First-principles data

A surface Ir atom (bonded to 9 Ir, and to C of the adsorbate; 0.1 Å above the adsorbate-free surface's top heavy atom; one of 2 alike) beside reacted InMe3 (split into CH3In (on Ir) and 2 × CH3 (on Ir)) on bare Ir(111) slab (surface coverage 0.98 nm⁻²) was studied in r2SCAN ΔSCF on r2SCAN+rVV10 geometries (remark: its lab check passed, but had no case like this; other products may be lower), where its Ir 4f7/2 core-electron binding energy (CEBE) from E_F on a scale anchored to one measured line equals 60.50 eV, its Ir 4f7/2 CLS relative to the substrate component equals -0.31 eV, its initial-state term of ΔE_B(Ir 4f7/2) relative to the substrate line equals -0.42 eV and its final-state contribution to the Ir 4f7/2 core-level shift relative to the substrate peak equals 0.11 eV.